## Ni₂LaSi₂ (#129), (100) facet, 4.0 Å film
DFT-r2SCAN results
average nearest-neighbor distance: 2.367 angstrom
height difference between the highest and lowest nuclei in the film: 2.051 angstrom
shortest interatomic contact: 2.260 angstrom

## Nb3MoCN2 (Immm), (100) surface, 10.9 Å film
MVS results
work function: 3.32 eV

## CdAl4SbAs2PSe (Pm)
DFT-PBEsol results
volume: 24.4 Å³ per atom

## Ga₂Sc₂GeO₈ (#12)
SCAN+rVV10 results
computed largest energy gap near the Fermi level: 3.589 eV
computed gap between the highest occupied and lowest unoccupied levels: 3.589 eV

## Hg₂Cd₃SeTe₄ (#160)
PET-OMAD-S (machine-learned potential) results
single-crystal elastic constant C44: 11.05 GPa
Poisson's ratio from the Hill-averaged bulk and shear moduli: 0.361
vL (polycrystal): 2.976 km/s
transverse sound velocity vt of the polycrystalline aggregate: 1.388 km/s
Debye temperature ΘD from the average sound velocity: 144.8 K

## RuCo₂Ir₁₂ (#87)
DFT-r2SCAN results
volume: 13.9 Å³ per atom

## Ba₄SbI₅ (#12)
DFT-PBEsol results
ΔHf: -1.79 eV atom⁻¹

## AuNb (#123)
PET-OMat-S (machine-learned potential) results
lowest zone-center optical phonon frequency (negative if imaginary): 119.6 1/cm